{"formula": "Hf2Ta2NbC5", "sg": "R-3m", "case": "-2% biaxial strain in the (0001) plane", "xc": "rSCAN", "average DOS within approximately ±0.2 eV of the Fermi level [states/eV per atom]": 0.249}
{"formula": "La₂PtAu", "sg": "Amm2", "xc": "DFT-PBEsol", "average DOS within approximately ±0.2 eV of the Fermi level [states/eV per atom]": 0.816}
{"formula": "Si5C4Ge", "sg": "R3m", "xc": "DFT-PBE", "remark": "doubtful", "average DOS within approximately ±0.2 eV of the Fermi level [states/eV per atom]": 0.150}
{"formula": "Ir₂NiSi₆", "sg": "I4/mmm", "xc": "LDA (VWN)", "average DOS within approximately ±0.2 eV of the Fermi level [states/eV per atom]": 0.271}
{"formula": "TaWC₂", "sg": "R3̄m", "xc": "DFT (LDA)", "average DOS within approximately ±0.2 eV of the Fermi level [states/eV per atom]": 0.369, "avg. Fermi velocity vF [10⁵ m/s]": 7.595}
{"formula": "CoPt₃Si₄", "sg": "Pm", "case": "under biaxial strain of +1.5% in the (001) plane", "xc": "AM05", "average DOS within approximately ±0.2 eV of the Fermi level [states/eV per atom]": 0.278}
{"formula": "CdSnSb₂", "sg": "R3m", "xc": "DFT-PBEsol", "average DOS within approximately ±0.2 eV of the Fermi level [states/eV per atom]": 0.217, "avg. Fermi velocity vF [10⁵ m/s]": 4.665}
{"formula": "HgZn2Sn", "sg": "F-43m", "case": "on the lattice of HgZn2Pb", "xc": "DFT-PBEsol", "average DOS within approximately ±0.2 eV of the Fermi level [states/eV per atom]": 0.415, "avg. Fermi velocity vF [10⁵ m/s]": 10.92}
{"formula": "ordered W₀.₂₅Mo₀.₇₅N", "sg": "C2/m", "case": "+2.4% biaxial (100) strain at constant perpendicular cell length", "xc": "DFT-r2SCAN", "average DOS within approximately ±0.2 eV of the Fermi level [states/eV per atom]": 0.411, "strain energy [meV atom⁻¹]": 26.65, "average in-plane stress (σxx + σyy)/2 (tensile > 0) [GPa]": 17.02}
{"formula": "Au₂CdSnTe₄", "sg": "I4̄2m", "case": "at 1 gigapascals", "xc": "DFT-PBEsol", "average DOS within approximately ±0.2 eV of the Fermi level [states/eV per atom]": 0.122}
{"formula": "HfZrTiN₃", "sg": "P3m1", "case": "under biaxial strain of -3% in the (0001) plane", "xc": "DFT-PBEsol", "remark": "doubtful: the k-mesh, or the interpolation on it, may be too coarse", "average DOS within approximately ±0.2 eV of the Fermi level [states/eV per atom]": 0.328}
{"formula": "hcp La", "sg": "P6₃/mmc", "case": "under biaxial strain of -1.6% in the (0001) plane", "xc": "DFT-r2SCAN", "average DOS within approximately ±0.2 eV of the Fermi level [states/eV per atom]": 1.848, "avg. Fermi velocity vF [10⁵ m/s]": 3.676, "average in-plane stress (σxx + σyy)/2 (tensile > 0) [GPa]": -0.746}
{"formula": "AgGaSeTe", "sg": "Cm", "case": "-0.8% strain applied along the [001] axis", "xc": "r2SCAN+rVV10", "average DOS within approximately ±0.2 eV of the Fermi level [states/eV per atom]": 0.356, "avg. Fermi velocity vF [10⁵ m/s]": 6.716}
{"formula": "LiPbSi", "sg": "P63/mmc", "xc": "DFT (LDA)", "remark": "doubtful", "average DOS within approximately ±0.2 eV of the Fermi level [states/eV per atom]": 0.369}
{"formula": "Sn₂CTe₂", "sg": "I4/mmm", "xc": "DFT-PBE", "average DOS within approximately ±0.2 eV of the Fermi level [states/eV per atom]": 0.385}
{"formula": "alpha-LaC₂", "xc": "DFT-r2SCAN", "average DOS within approximately ±0.2 eV of the Fermi level [states/eV per atom]": 0.327, "avg. Fermi velocity vF [10⁵ m/s]": 7.546}
{"formula": "RbAu₅", "sg": "P6/mmm", "case": "+5.4% [11̄00]/[112̄0] shear strain", "xc": "vdW-DF-cx", "average DOS within approximately ±0.2 eV of the Fermi level [states/eV per atom]": 0.204}
{"formula": "In4N3As", "sg": "Amm2", "case": "-2% biaxial strain in the (010) plane", "xc": "DFT-PBE", "average DOS within approximately ±0.2 eV of the Fermi level [states/eV per atom]": 0.123, "strain energy [meV atom⁻¹]": 7.216, "average in-plane stress (σxx + σyy)/2 (tensile > 0) [GPa]": -2.943}
{"formula": "TaAg₃", "sg": "Pm3̄m", "xc": "PW91", "average DOS within approximately ±0.2 eV of the Fermi level [states/eV per atom]": 1.875, "avg. Fermi velocity vF [10⁵ m/s]": 2.135, "c11 [GPa]": 134.0, "c12 [GPa]": 136.2, "c44 [GPa]": 53.87}
{"formula": "HfCoSi", "sg": "F4̄3m", "case": "under biaxial strain of -1.5% in the (110) plane", "xc": "DFT (LDA)", "average DOS within approximately ±0.2 eV of the Fermi level [states/eV per atom]": 1.689, "avg. Fermi velocity vF [10⁵ m/s]": 1.622, "spin polarisation near the Fermi level [%]": -9.15, "largest local spin magnetic moment μ_spin [μB]": 0.234}
{"formula": "Fe2C", "sg": "Pnnm", "case": "+3% biaxial strain in the (100) plane", "xc": "DFT-PBEsol", "average DOS within approximately ±0.2 eV of the Fermi level [states/eV per atom]": 0.807, "spin polarisation near the Fermi level [%]": -55.15, "largest local spin magnetic moment μ_spin [μB]": 1.695, "average in-plane stress (σxx + σyy)/2 (tensile > 0) [GPa]": 8.765}
{"formula": "TaNbCN", "sg": "R3m", "case": "under biaxial strain of +3% in the (112̄0) plane", "xc": "DFT (LDA)", "average DOS within approximately ±0.2 eV of the Fermi level [states/eV per atom]": 0.304, "avg. Fermi velocity vF [10⁵ m/s]": 7.514, "strain energy [meV atom⁻¹]": 36.54, "average in-plane stress (σxx + σyy)/2 (tensile > 0) [GPa]": 17.39}
{"formula": "Ni₃Au₂Cd₃", "sg": "Pmmm", "case": "+1.6% biaxial (001) strain at constant perpendicular cell length", "xc": "DFT-PBEsol", "remark": "doubtful", "average DOS within approximately ±0.2 eV of the Fermi level [states/eV per atom]": 0.442}
{"formula": "ordered HgS₀.₅Se₀.₅", "sg": "Amm2", "xc": "rev-vdW-DF2", "average DOS within approximately ±0.2 eV of the Fermi level [states/eV per atom]": 0.385, "avg. Fermi velocity vF [10⁵ m/s]": 5.869}
{"formula": "Hf₂Zr₂NbC₃N₂", "sg": "Imm2", "case": "under biaxial strain of -1.5% in the (100) plane", "xc": "DFT-r2SCAN", "average DOS within approximately ±0.2 eV of the Fermi level [states/eV per atom]": 0.246, "strain energy [meV atom⁻¹]": 10.28, "average in-plane stress (σxx + σyy)/2 (tensile > 0) [GPa]": -9.223}
{"formula": "IrCo₂Ni", "sg": "P3m1", "xc": "DFT-PBE", "average DOS within approximately ±0.2 eV of the Fermi level [states/eV per atom]": 1.282, "avg. Fermi velocity vF [10⁵ m/s]": 2.578, "spin polarisation near the Fermi level [%]": -26.24, "largest local spin magnetic moment μ_spin [μB]": 1.754, "intraband plasma frequency ωp (isotropic average) [eV]": 5.476, "basal-plane Drude plasma energy ħω_p [eV]": 6.163}
{"formula": "BaCrSb₂", "sg": "I4/mmm", "case": "+1.6% strain applied along the [001] axis", "xc": "DFT-PBE", "average DOS within approximately ±0.2 eV of the Fermi level [states/eV per atom]": 0.697, "largest local spin magnetic moment μ_spin [μB]": 3.868}
{"formula": "Hf₂NbTaSi₄", "sg": "Pmmm", "case": "at 12 gigapascals", "xc": "DFT-PBE", "average DOS within approximately ±0.2 eV of the Fermi level [states/eV per atom]": 0.478}
{"formula": "BiCrS₂Br₂", "sg": "Pmm2", "case": "+3.6% [010] uniaxial strain, lateral dimensions fixed", "xc": "rev-vdW-DF2", "average DOS within approximately ±0.2 eV of the Fermi level [states/eV per atom]": 0.267, "spin polarisation near the Fermi level [%]": 99.44, "largest local spin magnetic moment μ_spin [μB]": 3.023, "strain energy [meV atom⁻¹]": 7.668, "axial stress under uniaxial loading (tensile positive) [GPa]": 2.659}
{"formula": "Bi-IV", "sg": "Cmce", "case": "+3.6% shear strain between [010] and [100]", "xc": "DFT-PBE", "remark": "doubtful: the k-mesh, or the interpolation on it, may be too coarse", "average DOS within approximately ±0.2 eV of the Fermi level [states/eV per atom]": 0.552}
{"formula": "LaIrSi₃", "sg": "I4mm", "case": "-3% biaxial (001) strain at constant perpendicular cell length", "xc": "DFT-PBEsol", "average DOS within approximately ±0.2 eV of the Fermi level [states/eV per atom]": 0.308, "strain energy [meV atom⁻¹]": 32.34, "average in-plane stress (σxx + σyy)/2 (tensile > 0) [GPa]": -10.38}
{"formula": "RuPdGe", "sg": "P4/nmm", "xc": "DFT-PBEsol", "average DOS within approximately ±0.2 eV of the Fermi level [states/eV per atom]": 1.269}